GGA-PBEsol run on monoclinic HfTi₃O₈ (space group No. 8), -2% biaxial strain parallel to (100) finished: energy relative to the unstrained cell = 8.300 meV/atom, mean in-plane stress, positive in tension = -5.311 GPa
PET-OMat-S (machine-learned potential) run on orthorhombic perovskite strontium molybdenum trioxide (space group No. 74), strained +4.5% in shear between [100] and [001] finished: energy relative to the unstrained cell = 3.023 meV/atom, shear stress = 1.798 GPa
MACE-MPA-0 (machine-learned potential) run on cubic trimanganese silicide (space group No. 225), -0.5% biaxial strain parallel to (001) finished: energy relative to the unstrained cell = 0.357 meV/atom, mean in-plane stress, positive in tension = -1.055 GPa
GGA-PBEsol run on AgAu2Pb (space group Cmc21), -2.25% biaxial strain in the (100) plane, other dimensions held finished: energy relative to the unstrained cell = 15.68 meV/atom, mean in-plane stress, positive in tension = -5.937 GPa
rev-vdW-DF2 run on trigonal Nb₃TeI₇ (space group No. 156), under uniaxial strain of +0.8% in the [11-20] direction finished: energy relative to the unstrained cell = 0.430 meV/atom, uniaxial stress, positive in tension = 0.601 GPa
PET-OMAD-S+D3(BJ) (machine-learned potential) run on trigonal SnPtS₄ (space group No. 156), -2% biaxial strain parallel to (0001) (remark: doubtful: it relaxed to a cell whose proportions differ from the given one's by over 8%) finished: energy relative to the unstrained cell = 8.841 meV/atom, mean in-plane stress, positive in tension = -3.817 GPa
PET-MAD-S 1.6 (machine-learned potential) run on zircon-type lutetium vanadate, -1.5% biaxial strain parallel to (001) finished: energy relative to the unstrained cell = 4.935 meV/atom, mean in-plane stress, positive in tension = -4.240 GPa
PET-OMAD-S (machine-learned potential) run on trigonal SnPbMg₂Se₂Te₂ (space group No. 156), -2% biaxial strain parallel to (0001) finished: energy relative to the unstrained cell = 4.909 meV/atom, mean in-plane stress, positive in tension = -1.287 GPa
r²SCAN-L run on cubic potassium metatantalate (space group No. 221), +1% biaxial strain parallel to (110) finished: energy relative to the unstrained cell = 2.825 meV/atom, mean in-plane stress, positive in tension = 3.921 GPa
GGA-PBEsol run on cubic Fe₄PtPd (space group No. 216), under uniaxial strain of -1% in the [001] direction finished: energy relative to the unstrained cell = 0.885 meV/atom, uniaxial stress, positive in tension = -2.237 GPa
r²SCAN run on rhombohedral Sb₄Te₃ (space group No. 166), under uniaxial strain of -1.5% in the [11-20] direction finished: energy relative to the unstrained cell = 1.119 meV/atom, uniaxial stress, positive in tension = -0.716 GPa
MACE-MPA-0 (machine-learned potential) run on G-phase MnAl₁₂, under uniaxial strain of +1.5% in the [111] direction finished: energy relative to the unstrained cell = 1.291 meV/atom, uniaxial stress, positive in tension = 1.747 GPa
CHGNet 0.3.0 (machine-learned potential) run on tetragonal Ta₂Ru₄CoNi (space group No. 123), under uniaxial strain of -3% in the [001] direction (remark: doubtful: it relaxed to a cell whose proportions differ from the given one's by over 8%) finished: energy relative to the unstrained cell = 1.483 meV/atom, uniaxial stress, positive in tension = -1.013 GPa
SevenNet-l3i5 (machine-learned potential) run on Mg2RhCuO6 (space group R3), +3% uniaxial strain along [11-20] finished: energy relative to the unstrained cell = 3.551 meV/atom, uniaxial stress, positive in tension = 3.719 GPa
DFT-LDA run on L10 NbIr, under uniaxial strain of -2% in the [001] direction (remark: doubtful) finished: energy relative to the unstrained cell = 6.602 meV/atom
r²SCAN run on Ga2Al2N3P (space group Cm), -1% uniaxial strain along [001] finished: energy relative to the unstrained cell = 0.879 meV/atom, uniaxial stress, positive in tension = -2.164 GPa
r²SCAN run on monoclinic trizinc diantimonide (space group No. 12), +2.4% biaxial strain parallel to (010) finished: energy relative to the unstrained cell = 7.263 meV/atom, mean in-plane stress, positive in tension = 1.980 GPa
N12 run on monoclinic Ga₂ScAl₃N₄P₂ (space group No. 8), +2% biaxial strain parallel to (001) finished: energy relative to the unstrained cell = 6.988 meV/atom, mean in-plane stress, positive in tension = 3.990 GPa
r²SCAN run on cubic tungstia, strained +1.5% in shear between [110] and [001] finished: energy relative to the unstrained cell = 0.722 meV/atom, shear stress = 1.103 GPa
r²SCAN run on monoclinic Ba₂Sr₄N₃H₃ (space group No. 12), +1% biaxial strain parallel to (010) finished: energy relative to the unstrained cell = 0.997 meV/atom, mean in-plane stress, positive in tension = 0.763 GPa
r²SCAN run on hexagonal Rb₂KAs (space group No. 194), -0.5% biaxial strain parallel to (0001) finished: energy relative to the unstrained cell = 0.240 meV/atom, mean in-plane stress, positive in tension = -0.170 GPa
PET-OMAD-S+D3(BJ) (machine-learned potential) run on BTe3O3F15 (space group P63/m), -1.5% biaxial strain in the (0001) plane finished: energy relative to the unstrained cell = 0.779 meV/atom, mean in-plane stress, positive in tension = -0.596 GPa
PET-MAD-S 1.6 (machine-learned potential) run on hexagonal Mg₄CuPdGe₂ (space group No. 187), ε = +2% along [1-100], all other strain components zero finished: energy relative to the unstrained cell = 2.573 meV/atom, uniaxial stress, positive in tension = 2.308 GPa
rigid-ion Morse (force field) run on Ruddlesden-Popper Sr2TiO4 (space group I4/mmm), +1% biaxial strain in the (001) plane finished: energy relative to the unstrained cell = 1.594 meV/atom, mean in-plane stress, positive in tension = 1.802 GPa